Q: What does DFT (r2SCAN) give for an O atom (bonded to 2 Ga and 2 Zn; to 2 Ga and 1 Zn without the defect; 2.93 Å from the defect) at an O vacancy (charge 0; the missing O was bonded to 1 In, 1 Ga and 1 Zn; nearest metals Ga at 1.4 Å, Zn at 1.5 Å, In at 2.8 Å, Ga at 3.3 Å and Zn at 3.5 Å) in amorphous multicomponent oxide with In, Ga and Zn cations in a mole ratio of 1:1:4 (remark: not checked against measurements; a learned potential made the glass; with the core hole its sign may differ)?
A: The initial-state O 1s core-level binding energy shift relative to the O average in the defect-free film is 0.08 eV and the defect-induced initial-state shift in the O 1s binding energy of the same atom is -0.10 eV.

Q: What does RPBE on r2SCAN geometries give for Ir on Hf's site in amorphous Hf41Si11N48 (mean over sites) (remark: not checked against measurements; a learned potential made the glass; some hops differ from the host atom's; some hops don't start from their lowest state; sites were chosen for an easy hop of the host's atom)?
A: The E_bind to an adjacent Hf vacancy (> 0 for attraction) is -1.45 eV and the activation energy of the vacancy hop relative to that of Hf itself (difference in barriers minus vacancy binding) is 0.80 eV.

Q: What does hybrid DFT (HSE06) give for the B_Ge defect in α-GeSe?
A: The nearest-neighbour distance d_NN of B (neighbour: Se), charge +1 is 1.94 Å, the magnitude of the B displacement from its lattice site for defect charge +1 is 1.17 Å, the nearest-neighbour distance d_NN of B (neighbour: Se), charge -1 is 2.01 Å and the magnitude of the B displacement from its lattice site for defect charge -1 is 1.68 Å.

Task: estimate the PBEsol + Boltzmann transport with a constant mean free path result for NbNiB2 (Pnma, #62) (r²SCAN meta-GGA geometry, axes labelled c, a, b from longest to shortest) (remark: the same calculation in r2SCAN missed its lab check; so anisotropic that a polycrystal's value can lie far from the mean).
Answer: ordinary R_H at 295 K (H ∥ a, low-field limit, negative if electron-like) -11.3 ×10⁻¹⁰ m³/C, ordinary Hall coefficient R_0 at 295 K in a weak field parallel to b (negative for electron-like carriers) 3.46 ×10⁻¹⁰ m³/C, initial slope dρ_H/dB of the ordinary Hall resistivity at 295 K for B ∥ c (negative if electron-like) 0.682 ×10⁻¹⁰ m³/C and low-field ordinary Hall constant at 295 K, averaged over field directions (positive if hole-like) -2.38 ×10⁻¹⁰ m³/C

Task: estimate the DFT (r2SCAN) result for single hydrogen atom at an oxygen vacancy site in amorphous In-Ga-Zn oxide, cation ratio In:Ga:Zn = 4:2:3 (total charge 0, H lying 2.58 Å from the closest O and forming bonds of 2.08, 2.13 and 2.15 Å to In) (remark: a learned potential made the glass).
Answer: QTAIM charge of H -0.51 e

Task: estimate the DFT (r2SCAN) result for a Zn atom (bonded to 4 O; 3.67 Å from the defect) at an O vacancy holding two H (charge +2; as one H on metal and a hydroxyl; the missing O was bonded to 2 Ga and 1 Zn; nearest metals Ga at 1.8 Å, Ga at 1.9 Å, Zn at 2.3 Å, Zn at 2.7 Å and Zn at 3.6 Å) in amorphous Ga-Zn oxide (Ga:Zn = 1:2) (remark: not checked against measurements; a learned potential made the glass; without the cell's charged background, about 0.2 eV higher per unit of positive charge; with the core hole its sign may differ).
Answer: initial-state Zn 1s core-level binding energy shift relative to the Zn average in the defect-free film 0.40 eV and defect-induced initial-state shift in the Zn 1s binding energy of the same atom 0.18 eV

Q: What does r2SCAN+rVV10 give for polar orthorhombic (Pca21) HfO2 with Ca on 3.12% of the cation sites and compensating vacancies on 1.56% of the O sites ((111) film at -3% biaxial strain, one quasi-random Hf31CaO63 cell, uniform polarization reversal with the polar and spacer layers swapping roles) (remark: this method missed its lab check; real films switch at far lower fields)?
A: The intrinsic coercive field from the maximum slope of the switching path, forward is 11.7 MV/cm and the intrinsic coercive field for backward switching, from the steepest slope of the energy path is 6.0 MV/cm.

Q: What does scalar-relativistic LDA give for the Te + Pt system (two neutral atoms in free space) (for the lowest-energy unrestricted determinant found) (remark: unlike r2SCAN's)?
A: The difference between the numbers of majority- and minority-spin electrons at 0.4 Å is 0.00.

Q: What does harmonic transition-state theory on rev-vdW-DF2 give for HI* + O* → OH* + I* on an Al/Rh-terminated RhAl(110) slab (remark: this method missed its lab check on barriers)?
A: The log10 of the forward rate coefficient in s⁻¹ per surface site at 200 °C, for unit coverages of the reactants is 13.0, the log10 of the forward rate coefficient in s⁻¹ per surface site at 300 °C, for unit coverages of the reactants is 12.9, the log10 of the forward rate coefficient in s⁻¹ per surface site at 400 °C, for unit coverages of the reactants is 12.9 and the log10(k_rev/s⁻¹) at 300 °C, per site at unit coverages is 1.3.

Q: What does PBEsol (partly with r2SCAN force constants) + T-matrix and Boltzmann transport give for the Ni_C defect in zinc-blende SiC (1×10²⁰ cm⁻³ defects in the +2 charge state, Ni displaced on relaxation into an interstitial–vacancy-like pair, without phonon–carrier scattering) (remark: the same calculation in r2SCAN missed its lab check on dopants that give free carriers; from a small supercell, whose images affect the defect strongly)?
A: The average phonon-defect relaxation rate 1/τ at 2 THz, mass mismatch only is 0.23 ns⁻¹, the average phonon-defect relaxation rate 1/τ at 3 THz, mass mismatch only is 1.5 ns⁻¹, the average phonon-defect relaxation rate 1/τ at 4 THz, mass mismatch only is 6.8 ns⁻¹, the average phonon-defect relaxation rate 1/τ at 6 THz, mass mismatch only is 100 ns⁻¹, the average phonon-defect relaxation rate 1/τ at 8 THz, mass mismatch only is 95 ns⁻¹ and the average phonon-defect relaxation rate 1/τ at 12 THz, mass mismatch only is 52 ns⁻¹.

Task: estimate the LAK on r2SCAN geometries result for an O atom (of a hydroxyl; neighbours Ga at 1.84 Å (which has 4 O), Ga at 2.10 Å (5 O); H at 1.003 Å; 1.0 Å from the defect) at interstitial H (charge -1; as a hydroxyl; nearest metals Ga at 2.5 Å, Ga at 2.5 Å, Ga at 2.8 Å, Ga at 3.0 Å and Ga at 3.0 Å) in Ga2O3 in the amorphous state (remark: such values missed their lab check; a learned potential made the glass; metals trap two of the electrons, and in HSE06 such forms are almost never as stable as charge +1; includes a lasting rearrangement of the glass).
Answer: C_Q(¹⁷O) 6.16 MHz and EFG asymmetry parameter η 0.63

Task: estimate the HSE06 + Boltzmann transport with a constant relaxation time result for ScSn2 (I41/amd, #141) (geometry optimized at the r²SCAN level) (remark: the same calculation in r2SCAN missed its lab check on Hall coefficients for a constant mean free path; so anisotropic that a polycrystal's value can lie far from the mean).
Answer: ordinary R_H at 295 K (H ∥ a, low-field limit, negative if electron-like) -3.09 ×10⁻¹⁰ m³/C, initial slope dρ_H/dB of the ordinary Hall resistivity at 295 K for B ∥ c (negative if electron-like) -0.851 ×10⁻¹⁰ m³/C and low-field ordinary Hall constant at 295 K, averaged over field directions (positive if hole-like) -2.35 ×10⁻¹⁰ m³/C

Task: estimate the r2SCAN+rVV10 result for the reaction HfCp(NMe2)3 → C11H22HfN3* + H* (by C-H scission; HfCp(NMe2)3 = (cyclopentadienyl)tris(dimethylamido)hafnium) at a full inhibitor layer of iodoethane (bound by EtI → C2H5* + I*; 2.7 per nm²), less one molecule per cell, on bare Cu(111) slab (in-plane cell area 1.48 nm²) (remark: not checked against measurements; a product has no bond to the surface, and might desorb).
Answer: reaction energy from the separated reactants to the adsorbed products -0.65 eV

Task: estimate the ωB97M-V without VV10//ωB97X-D3(BJ) result for gaseous GaMe(NMe2)2 (name: bis(dimethylamido)(methyl)gallium) (remark: not checked against measurements).
Answer: static electronic polarizability (α_xx + α_yy + α_zz)/3 16.7 Å³

Task: estimate the r2SCAN+rVV10 result for the etch step (*Si)SiF3 + HCl(g) → *SiH + SiClF3(g) (HCl breaking the last Si-Si back bond; once the site has reacted with 2 F2) on Si(100)-(2×1), with one F on each dimer atom (1.18 nm² cell) (remark: may include the relief of strain in an etched pit).
Answer: bond length d_Si–H in the product for the bond formed in the reaction 1.48 Å

Q: What does rev-vdW-DF2 give for solid Ti(C15H28N3)(NMe2)3 (C15H28N3 has SMILES CN(C)C(=NC1CCCCC1)[N-]C1CCCCC1) (molecular crystal, space group P21/c, 4 formula units per primitive cell) (remark: this method missed its lab check on differences between like compounds; probably too high, as the crystal has no thermal expansion or disorder)?
A: The solid-to-vapor entropy change at 1 bar and 298 K is 269 J/(mol K).

Task: estimate the B2GP-PLYP-D3(BJ)//ωB97X-D3(BJ) result for the gas-phase ion-pair formation e⁻ + Nb(OEt) → Nb⁺ + OEt⁻ + e⁻ (remark: not checked against measurements; an atom's spin-orbit lowering may be too small).
Answer: thermodynamic threshold energy at 0 K 9.38 eV

Q: What does hybrid DFT (HSE06) give for Pd3Ga7 (Im-3m, #229) (geometry optimized at the r²SCAN level)?
A: The G/A (ballistic) across (001) is 0.451 ×10¹⁵ S/m², the G/A (ballistic) across (110) is 0.414 ×10¹⁵ S/m² and the G/A (ballistic) across (111) is 0.426 ×10¹⁵ S/m².

Q: What does rev-vdW-DF2//r2SCAN+rVV10 give for the reaction [C4H9O3P]H* + Hf(NEtMe)4 → [C4H9O3P]Hf(NEtMe)3* + HNEtMe (Hf(NEtMe)4 = tetrakis(ethylmethylamido)hafnium) at a full inhibitor layer of butylphosphonic acid (bound by BuPO3H2 + OH* → PC4H10O3* + H2O; 3.3 per nm²), less one molecule per cell, on a-HfO2 slab with 6.7 surface OH per nm² (in-plane cell area 1.19 nm²) (remark: not checked against measurements; one patch of a glass that a learned potential made; other bonds change too; the separated products may be too high)?
A: The overall reaction energy, separated reactants to separated products is -1.05 eV.

Task: estimate the ωB97M-V//ωB97X-D3(BJ) result for the metathesis reaction RhCl(PF3)2 + Si2H6 → RhH(PF3)2 + SiH3SiH2Cl in the gas phase (remark: not checked against measurements; the saddle lies below the separated products).
Answer: enthalpic barrier at 298 K from infinitely separated reactants along the singlet reaction path -61.7 kJ/mol

Task: estimate the B3LYP-D4/C-PCM with 12 explicit outer waters result for the aqueous [Pb(OH)2(H2O)2] complex (disphenoidal geometry, multiplicity 1).
Answer: average lead–hydroxide bond distance 2.291 Å, Pb–water bond distance (avg.) 2.683 Å, mean number of H-bonds donated by the solute to the outer waters 5.5 and mean number of H-bonds accepted by the solute from the outer waters 5.5

Q: What does DFT (r2SCAN) give for an SnS-type monolayer of SnS (at +2% strain along the zigzag axis with the other axis held, in a form with no polar shift, on the polar form's lattice) (remark: not checked against measurements)?
A: The total energy minus that of the polar form is 235.51 meV per 4-atom cell.

Q: What does rev-vdW-DF2 give for the AlHF2 adsorbate on Ru(0001)?
A: The nearest-neighbour Al_ads–Ru_surf distance is 2.55 Å, the nearest-neighbour F_ads–Ru_surf distance is 2.29 Å, the nearest-neighbour H_ads–Ru_surf distance is 1.69 Å, the d_max(Al-F) within the adsorbate is 1.74 Å and the Al-H bond length of the adsorbed species is 1.91 Å.

Q: What does harmonic transition-state theory on r2SCAN+rVV10//rev-vdW-DF2 give for splitting of SiF3CH3* into co-products CH3* and SiF3* on the (110) face of molybdenum (remark: the same calculation in rev-vdW-DF2 missed its lab check on barriers; the saddle is mainly another motion than the bond's breaking)?
A: The log10(k_f/s⁻¹) at 200 °C is 7.7, the log10(k_f/s⁻¹) at 300 °C is 8.2, the log10(k_f/s⁻¹) at 400 °C is 8.6, the log10(k_rev/s⁻¹) at 300 °C, per site at unit coverages is -1.3 and the log10 of the reaction probability per gas-surface collision at 300 °C is -3.5.

Task: estimate the DLPNO-CCSD(T)/CBS//B3LYP-D4 plus ωB97M-V/SMD solvation result for the aqueous cleavage of the Si-O bond of Si(OH)2(O⁻)-OSiH3 (a cluster model of SiO2 in an alkali) by OH⁻ (plus 3 explicit H2O, etchant conc. 1 M, proceeding associatively) (remark: this method missed its lab check; continuum solvation is poor at so high a charge).
Answer: Gibbs energy change ΔG for forming the prereaction complex from the separated reactants at 25 °C 3.1 kJ/mol, ΔG‡(TS1) vs. separated reactants (Si–O formation, 25 °C) 61.3 kJ/mol, Gibbs free energy of the intermediate (adduct) relative to the separated reactants at 25 °C 44.4 kJ/mol, ΔG_TS2 relative to the free reactants (Si-O breaking, T = 25 °C) 43.8 kJ/mol and product-complex free energy at 25 °C, referenced to the free reactants -6.4 kJ/mol

Task: estimate the LC-ωPBE-D3(BJ)/SMD//B3LYP-D4 result for the aqueous cleavage of the Si-O bond of SiF3-OSi(OH)F2 (a cluster model of SiO2) by H3PO4 (3 further explicit waters, etchant at 1 mol/L, associative path) (remark: this method missed its lab check).
Answer: Gibbs free energy barrier at 25 °C (largest rise from the reactants or any preceding minimum) 49.8 kJ/mol and log10(k_Eyring/s⁻¹) per bond at 25 °C with 1 mol/L etchant 4.1

Q: What does transition-state theory on HSE06-D3(BJ)//r2SCAN+rVV10 give for the reaction O-H* + Ru(EtCp)2 → O-Ru(EtCp)* + EtCpH (Ru(EtCp)2 = bis(ethylcyclopentadienyl)ruthenium) at a full inhibitor layer of bis(dimethylamino)dimethylsilane (bound by SiMe2(NMe2)2 + H* → SiC4H12N* + C2H7N; 2.3 per nm²), less one molecule per cell, on hydroxylated (-111) surface of monoclinic ZrO2, with 4.5 bridging OH groups per nm² (surface cell area 1.33 nm², p = 10 Pa) (remark: not checked against measurements; with estimated vibrations)?
A: The Arrhenius activation energy for reaction from the adsorbed state (250 °C) is 2.84 eV, the log10 k_fwd (k_fwd in s⁻¹, adsorbed reactant) at 250 °C is -14.9, the log10 of the back-reaction rate constant in s⁻¹ at 250 °C is 5.8 and the log10 of the reactive sticking probability at 250 °C is -21.2.

Task: estimate the harmonic transition-state theory on RPBE//rev-vdW-DF2 result for the reaction CH2CHCHC* → CHCHCHC* + H* on Al/Ni-terminated NiAl(110).
Answer: log10(k_f/s⁻¹) at 200 °C 4.1, log10(k_f/s⁻¹) at 300 °C 5.5, log10(k_f/s⁻¹) at 400 °C 6.4 and log10(k_rev/s⁻¹) at 300 °C, per site at unit coverages 8.5

Task: estimate the DFT (r2SCAN) result for an isolated [0001] wire in vacuum, 0.46 nm in diameter, of Os (P63/mmc, #194) (5 atoms per unit cell) (remark: the relaxation wasn't fully converged; magnetic here, unlike the bulk, perhaps spuriously; functionals differ widely on its moments; a lower magnetic state may have been missed).
Answer: N(E_F) 0.764 states/(eV atom)

Q: What does RPBE give for Ru2 cluster adsorbed on clean TaC(100) (unreacted with the surface) (remark: the same calculation in r2SCAN+rVV10 missed its lab check)?
A: The energy of the heaped or upright form less the flat-lying form is 3.06 eV.

Task: estimate the transition-state theory on HSE06-D3(BJ)//r2SCAN+rVV10 result for tricarbonyl(trimethylenemethane)ruthenium adsorbed on a full inhibitor layer of ethanol (bound by EtOH + OH* → C2H5O* + H2O; 4.7 per nm²), less one molecule per cell, on a-Ta2O5 slab with 4.7 surface OH per nm² (surface cell area 1.27 nm², p = 10 Pa) (remark: not checked against measurements; one patch of a glass that a learned potential made; the slab has a lower form; with estimated vibrations).
Answer: log10 of the equilibrium fractional coverage by the intact molecule at 250 °C, ignoring reactions -7.6

Task: estimate the DFT (r2SCAN) result for the C_i defect in Al3Ta (I4/mmm, #139) (Al3Ti-type structure) (remark: not checked against measurements).
Answer: ΔE_f relative to the most stable C site (Al-rich limit set by E_f = 0 for a native defect) 0.00 eV, ΔE_f relative to the most stable C site (Ta-rich limit set by E_f = 0 for a native defect) 0.00 eV and E_f − E_f,min for C sites at mid-range chemical potentials 0.00 eV